| crystal | space group | theory | result |
|---|---|---|---|
| Sr(NO3)2 | Pa-3 | HSEsol | calculated bandgap energy 6.0 eV |
| zircon-type ytterbium orthovanadate | - | optB86b-vdW | enthalpy of formation -2.9 eV atom⁻¹ |
| half-Heusler LiCdP | - | HSE06 | average volume per atom 19 Å^3/atom |
| Fe2Ge3 | P-4c2 | vdW-DF-cx | spin moment at the Fe site 0.00 μ_B |